Computed values

formula  symmetry  case  theory  remark  result  experiment
orthorhombic ScInN2  Pmmn, No. 59  -  HSE06 hybrid DFT  -  theoretical VBM–CBM gap 2.90 eV  -
NaCN phase III  -  -  r2SCAN meta-GGA  -  total (electronic + ionic) dielectric constant 5.9  NaCN (Fm-3m): static permittivity 7.55
trigonal LiIrSe2  P-3m1, No. 164  -  DFT-LDA  -  theoretical E_g (direct) 0.780 eV  -
NaCaLaF6  P3  -  r2SCAN meta-GGA  -  theoretical VBM–CBM gap 7.45 eV  -
cubic CdO2  -  (110) plane strained biaxially by -3.6%  mBEEF  -  elastic strain energy 17.81 meV atom⁻¹; average in-plane stress (tensile positive) -5.856 GPa  -
Al5P2As3  I-4m2  +2% biaxial strain in the (110) plane  DFT (PBEsol)  -  lowest optical-branch frequency at the BZ center (negative for an imaginary mode) 74.38 cm⁻¹; relative permittivity ε_r (electronic contribution, averaged over directions) 9.124; zero-frequency electronic refractive index (directional average) 3.021  -
MgAg2Al2  C2/m  -  DFT (PBEsol)  -  near-Fermi-level density of states (DOS, window half-width ≈ 0.2 eV) 0.265 states/eV per atom  -
Ruddlesden-Popper Sr3Fe2O6  -  strained +4.5% in shear between [001] and [110]  r2SCAN meta-GGA  not the ground state; without LO-TO splitting  maximum zone-center phonon frequency (no LO-TO splitting) 619 cm⁻¹  -
Cd2CuZnO4  P-42m  -  r2SCAN meta-GGA  doubtful: it relaxed to a cell whose proportions differ from the given one's by over 8%  B_0 93 GPa  -
tetragonal LuInV2O8  I-4m2, No. 119  -  HSE06 hybrid DFT  -  volume per atom 12.5 Å3/atom  -
tetragonal Fr2NbSeCl5  I4mm, No. 107  -1.5% axial strain in the [001] direction  r2SCAN meta-GGA  -  average strain perpendicular to the loading direction 0.498 %  -
NaRhTe2  R-3m  -  PBEsol+DMFT  -  theoretical VBM–CBM gap 0.43 eV  -